Simulation summary

MgZnSiO4 [Imma]
functional: DFT (PBEsol)
remark: doubtful
hole mass (harmonic mean over directions): 2.250 m_e

ScCu2GaO4 [No. 164], +3% biaxial strain in the (0001) plane, other dimensions held
functional: DFT (PBE)
remark: doubtful
hole mass (harmonic mean over directions): 2.960 m_e
energy relative to the unstrained cell: 17.55 meV/atom

Na2TaNbO6 [No. 148]
functional: DFT (PBEsol)
remark: doubtful
hole mass (harmonic mean over directions): 3.746 m_e

GaTaC2 [P63mc]
functional: RPBE
hole mass (harmonic mean over directions): 0.727 m_e

α-quartz GeO2 [No. 154]
functional: LDA+U
remark: doubtful
hole mass (harmonic mean over directions): 4.808 m_e

GaBP2 [No. 115]
functional: DFT (PBEsol)
remark: doubtful: the gap is so narrow that the bands may be inverted
hole mass (harmonic mean over directions): 0.238 m_e

Li6CSe [No. 166]
functional: AM05
remark: doubtful: the gap is so narrow that the bands may be inverted
hole mass (harmonic mean over directions): 0.386 m_e

GeSb2SeTe3, freestanding sheet
functional: SCAN
remark: doubtful: the k-points may have missed a band edge, or a crossing of bands
hole mass (harmonic mean over directions): 0.361 m_e

Sc2TaVO8 [No. 82], -3% biaxial strain in the (001) plane
functional: DFT (PBEsol)
remark: doubtful
hole mass (harmonic mean over directions): 2.001 m_e

Mg3Cd4S2Se5 [No. 160]
functional: DFT (PBE)
hole mass (harmonic mean over directions): 0.354 m_e

MgSnO2 [No. 11]
functional: DFT (PBEsol)
hole mass (harmonic mean over directions): 1.204 m_e

Ba2NF [No. 164], +4.5% biaxial strain in the (0001) plane
functional: DFT (PBEsol)
hole mass (harmonic mean over directions): 2.432 m_e
mean in-plane stress, positive in tension: 5.018 GPa

ZnSn3O4 [No. 99]
functional: r2SCAN+rVV10
hole mass (harmonic mean over directions): 0.845 m_e

matlockite-type BaFI [No. 129]
functional: PBE+D3
remark: doubtful
hole mass (harmonic mean over directions): 0.923 m_e

Na3Ag3O2I2 [P-4m2], -2% biaxial strain in the (001) plane
functional: DFT (PBEsol)
remark: doubtful
hole mass (harmonic mean over directions): 1.268 m_e

ZrSiO4 [No. 150]
functional: DFT (PBE)
hole mass (harmonic mean over directions): 1.581 m_e